Ba4In2O in P2_1/m, O-site S, 1/4 substitution | vdW-DF2 (remark: doubtful: it includes the strain energy of another functional's geometry) | energy of substitution 2.51 eV
La6RhCo2 in P-31m, Y substituting for La, 1 in 18 | DFT (r2SCAN) | energy of substitution 0.07 eV
NaZr2AsTe2 in R-3m, Hf substituting for Zr, 1 in 8 | rev-vdW-DF2 (remark: doubtful: it includes the strain energy of another functional's geometry) | energy of substitution 0.37 eV
MgTa3B8 in P6/mmm, Mg-site Ag, 1/4 substitution | optB88-vdW (remark: doubtful: it includes the strain energy of another functional's geometry) | energy of substitution 2.33 eV
ScHfTi2Sb2 in I4mm, Ti-site Ta, 1/10 substitution | hybrid DFT (HSE06) (remark: doubtful: it includes the strain energy of another functional's geometry) | energy of substitution 0.31 eV
Rb3KAg2P2 in Pm, Ag-site Cd, 1/8 substitution | DFT (PBEsol) | energy of substitution 0.73 eV
Pt2Cu2Al in R-3m, Pt-site Au, 1/14 substitution | N12 (remark: doubtful: it includes the strain energy of another functional's geometry) | energy of substitution 0.31 eV
CdHgSSe in Cm, S-site Br (site 1 of 4), 1/8 substitution | DFT (r2SCAN) | energy of substitution 0.05 eV
tau4-FeAl3Si2 in Pbcn, Al-site Zn (10-fold site), 1/12 substitution | DFT (r2SCAN) | energy of substitution 0.36 eV
Hf2Ge in I4/mcm, Hf-site K, 1/16 substitution | DFT (r2SCAN) | energy of substitution 5.34 eV
SbAs3Te6 in P21/m, Si substituting for As (site 1 of 3), 1 in 12 | r2SCAN+rVV10 (remark: doubtful: it includes the strain energy of another functional's geometry) | energy of substitution 0.28 eV
PtIn2 in Fm-3m, In-site Pd, 1/16 substitution | DFT (r2SCAN) (remark: doubtful) | energy of substitution 0.59 eV
B2 YAl, Y-site Ta, 1/16 substitution | MS0 | energy of substitution 2.36 eV
Hf3TiS2Se6 in P3m1, Se-site Bi (site 4 of 6), 1/18 substitution | r2SCAN+D3(BJ)-ATM+SOC (remark: doubtful: it includes the strain energy of another functional's geometry) | energy of substitution 2.94 eV
Sc3PdNi2 in P4/mmm, Co substituting for Ni, 1 in 8 | DFT (r2SCAN) | energy of substitution 0.49 eV
MgCd5Se4Te2 in P3m1, Se-site Bi (site 3 of 4), 1/12 substitution | DFT (r2SCAN) | energy of substitution 2.75 eV